First-principles data

We ran RPA+ on r²SCAN's orbitals on Ru_i diffusion in wurtzite gallium nitride (doubly positive) (remark: At the highest saddle the closed shell isn't the lowest electronic state; If the spin changes on the way, to 2 unpaired electrons, the barrier in r2SCAN could be as low as 2.25 eV; If the spin changes on the way, to 2 unpaired electrons, the barrier in HSE06 could be as low as 2.46 eV; this method missed its lab check) and found that its (0 0 1) in-plane migration barrier is 2.70 eV. We ran r²SCAN+U on a learned potential's paths on Ba_i diffusion in 2H-barium nickelate [P63/mmc, #194] (ion charge: 2, path: the easiest) and found that its diffusion barrier is 1.27 eV. When C migration by the interstitial mechanism in ZnTe (zinc-blende, charge -2) is calculated with HSE06 (remark: this method missed its lab check), the migration barrier in all three dimensions is 1.06 eV. When N_i diffusion in Y2Hf2N3 [C2/m, #12] (path: the easiest) is calculated with r²SCAN on a learned potential's paths, the diffusion barrier is 0.54 eV. When Cl_i diffusion in bulk 2H-molybdenum disulfide (singly positive) is calculated with HSE06 (remark: this method missed its lab check), the (0 0 1) in-plane migration barrier is 0.00 eV. We ran RPA+ on HSE06's orbitals on Zn_i diffusion in zinc-blende aluminum arsenide (net charge 0) (remark: In earlier runs, with structures that HSE06 relaxed itself, its barrier was 0.97 eV, so r2SCAN's may not suit this or the later methods) and found that its migration barrier in all three dimensions is 1.04 eV. When C_i diffusion in bixbyite yttrium oxide (net charge +4) is calculated with r2SCAN (remark: this method missed its lab check), the migration barrier in all three dimensions is 2.04 eV. We ran r2SCAN on diffusion of the C_O-v_O complex in rhombohedral lithium tantalate [R3c, #161] (net charge 0) (remark: The lowest form's or the saddle's largest moves, in the smaller cell and then in HSE06, add up to over 0.8 Å, so HSE06's value is less sure) and found that its energy barrier for migration within the (0 0 1) plane is 2.11 eV, its max. E_TS over solute jumps is 2.01 eV and its upper bound for the barrier height of long-range 3-D migration is 2.22 eV. We ran r2SCAN on B_i diffusion in α-quartz silica [P3221, #154] (singly negative) (remark: The r2SCAN search in the smaller supercell gave a path whose top lies 0.4 eV above this path's highest saddle in that same cell) and found that its energy barrier for three-dimensional migration is 2.51 eV. We ran r2SCAN on Co_i diffusion in fluorite-type calcium fluoride [Fm-3m, #225] (doubly positive, unpaired electrons: 3) (remark: By the program's test, r2SCAN's top is a crossing of two electronic states, and not a smooth saddle) and found that its energy barrier for three-dimensional migration is 2.58 eV. When Li migration by the interstitial mechanism in HfO2 [P21/c] (monoclinic, charge +1) is calculated with r2SCAN, the energy barrier for migration within the (1 0 0) plane is 1.21 eV and the upper bound for the barrier height of long-range 3-D migration is 2.63 eV. We ran HSE06 on a learned potential's paths on Ba diffusion via vacancies in Ba2Ta6O15(TeO3)2 [C2/m, #12] (ion charge: 2, path: the easiest) and found that its diffusion barrier is 2.69 eV. When La_i diffusion in rhombohedral yttrium oxyfluoride [R-3m, #166] (triply positive) is calculated with HSE06 (remark: In r2SCAN the search met a form with two or more host atoms on other elements' sites, 3.7 eV under the path's top), the energy barrier for migration within the (0 0 1) plane is 3.98 eV. When K diffusion via vacancies in antifluorite potassium sulfide (singly negative) is calculated with CCSD(T) embedded in RPA+ (remark: not checked against measurements), the migration energy for a nearest-neighbour jump of 3.70 Å is 0.30 eV. When F migration by the interstitial mechanism in TiO2 [I41/amd] (anatase, charge +1) is calculated with HSE06 (remark: At the highest saddle the closed shell isn't the lowest electronic state), the energy barrier for migration within the (0 0 1) plane is 3.18 eV. When Al_i diffusion in rutile tin dioxide [P42/mnm, #136] (triply positive) is calculated with HSE06, the E_mig along [0 0 1] is 0.20 eV. We ran r²SCAN on a learned potential's paths on Mg diffusion via vacancies in forsterite (magnesium orthosilicate) [Pnma, #62] (ion charge: 2, path: the easiest) and found that its diffusion barrier is 0.81 eV. When Br_i diffusion in ordered zinc-blende In0.5Ga0.5As (singly positive) is calculated with CCSD(T) embedded in RPA+ (remark: The program warned of gap_may_close; not checked against measurements), the (0 0 1) in-plane migration barrier is 1.21 eV. When Zr_i diffusion in zinc-blende cadmium telluride [F-43m, #216] (net charge +4) is calculated with r2SCAN, the energy barrier for three-dimensional migration is 1.53 eV. When Ca_i diffusion in diamond-cubic germanium (doubly positive) is calculated with RPA+ on r²SCAN's orbitals, the migration barrier in all three dimensions is 1.44 eV. We ran r2SCAN on Mn_i diffusion in β-gallium oxide [C2/m, #12] (doubly positive, unpaired electrons: 5) and found that its E_mig along [0 1 0] is 0.61 eV, its upper bound on the migration barrier in the (2 0 -1) plane is 1.31 eV and its upper bound for the barrier height of long-range 3-D migration is 1.41 eV. We ran RPA+ on r²SCAN's orbitals on K_i diffusion in rock-salt magnesium oxide (singly positive) (remark: The lowest form's or the saddle's largest moves, in the smaller cell and then in HSE06, add up to over 0.8 Å, so HSE06's value is less sure; this method missed its lab check) and found that its migration barrier in all three dimensions is 1.41 eV. When Mn_i diffusion in bulk 2H-tungsten disulfide [P63/mmc, #194] (doubly positive, unpaired electrons: 5) is calculated with HSE06, the energy barrier for migration within the (0 0 1) plane is 0.84 eV. When diffusion of the O_N-v_N complex in wurtzite aluminum nitride (doubly positive) is calculated with CCSD(T) embedded in RPA+ (remark: The guest and the vacancy have formal charges of one sign, so they may repel, and be kept together only by the definition; this method missed its lab check), the (0 0 1) in-plane migration barrier is 4.62 eV. We ran r²SCAN on a learned potential's paths on Al migration by the interstitial mechanism in GaAl3As4 [P-43m] (charge: 3, path: the easiest) and found that its diffusion barrier is 1.14 eV. When In_i diffusion in zinc-blende ZnSe [F-43m, #216] (singly positive) is calculated with HSE06, the energy barrier for three-dimensional migration is 0.35 eV. We ran r²SCAN on a learned potential's paths on La diffusion via vacancies in lanthanum stannate pyrochlore (ion charge: 3, path: the easiest) and found that its diffusion barrier is 2.97 eV. We ran r2SCAN on diffusion of the Bi_Si-v_Si complex in diamond-cubic silicon [Fd-3m, #227] (singly negative, unpaired electrons: 2) (remark: If the spin changes on the way, to 0 unpaired electrons, the barrier in r2SCAN could be as low as 1.65 eV; If the spin changes on the way, to 0 unpaired electrons, the barrier in HSE06 could be as low as 1.52 eV) and found that its energy barrier for three-dimensional migration is 1.94 eV. When Na migration by the interstitial mechanism in WSe2 [P63/mmc] (bulk 2H, charge +1) is calculated with r2SCAN (remark: r2SCAN's barrier changed by -0.11 eV from the smaller supercell to the larger, so it may not be converged in the cell's size), the energy barrier for migration within the (0 0 1) plane is 1.20 eV. When O diffusion via vacancies in bixbyite indium oxide (doubly positive) is calculated with RPA+ on HSE06's orbitals (remark: not checked against measurements), the single-hop energy barrier at the third-shortest hop distance of 2.96 Å is 0.52 eV. When Ge diffusion via vacancies in FeB-type zirconium monogermanide (path: the easiest) is calculated with r²SCAN on a learned potential's paths, the diffusion barrier is 0.89 eV. We ran HSE06 on Co_i diffusion in zinc-blende boron nitride (net charge 0, unpaired electrons: 1) (remark: this method missed its lab check) and found that its migration barrier in all three dimensions is 0.86 eV.